At the r2SCAN ΔSCF on r2SCAN+rVV10 geometries level, a surface Ta atom (bonded to H and 10 Ta, and to Si of the adsorbate; level with the adsorbate-free surface's top heavy atom) beside reacted SiH2Cl2 (split into SiH (on Ta), H (on Ta) and 2 × Cl (on Ta)) on bare Ta(110) (coverage 0.81 per nm²) (remark: its lab check passed, but had no case like this; other products may be lower) shows a BE(Ta 4f7/2) relative to the Fermi edge with single-line experimental calibration of 21.82 eV, an E$_{B}$(Ta 4f7/2) − E$_{B}$(substrate Ta 4f7/2) of 0.25 eV, an initial-state contribution to the Ta 4f7/2 core-level shift relative to the substrate peak of 0.24 eV and a final-state component of the Ta 4f7/2 CLS (referenced to the substrate line) of 0.01 eV.
At the PBEsol ΔSCF on r2SCAN+rVV10 geometries level, a Ta atom (bonded to 5 N) of intact adsorbed Ta(NMe2)5 on fluorinated monoclinic HfO2(-111), with 18.3 F per nm² (coverage 0.76 per nm²) (remark: its lab check passed, but had no case like this; the surface is metastable, as it has a lower form; its calibration, in a metal, may not carry over; a bond of the surface opens; less sure for a transition metal in a compound) shows a Ta 4f7/2 core ionization energy (relative to the vacuum level of the surface with no adsorbate, calibrated using one experimental peak) of 32.31 eV.
According to RPBE ΔSCF on r2SCAN+rVV10 geometries, a surface Ta atom (bonded to 5 N, and to Cl of the adsorbate; 0.6 Å below the adsorbate-free surface's top heavy atom; one of 2 alike) beside intact adsorbed SiH2Cl2 on distorted cubic TaN(100) without adsorbates (0.65 nm⁻² coverage) (remark: its lab check passed, but had no case like this; the thin slab distorts; the surface is metastable, as it has a lower form; the slab is probably too thin, so it may be 0.4 eV off; its calibration, in a metal, may not carry over; at best metastable, as a reacted form is lower) has a BE(Ta 4f7/2) relative to the Fermi edge with single-line experimental calibration of 23.77 eV.